DFT results

[MACE-MPA-0 (machine-learned potential)] ZnNbSc₂ (No. 123): lowest ω_opt(Γ) (< 0 if imaginary) = 96.81 1/cm
[r²SCAN+rVV10] ZnSnSe₂ (No. 186): lowest ω_opt(Γ) (< 0 if imaginary) = 16.93 1/cm